Simulation summary

InSe on BiOBr | r2SCAN+rVV10 | interlayer adhesion energy: 10.97 meV/Å^2 | interlayer spacing: 3.482 Å | interface dipole Δ: 0.045 eV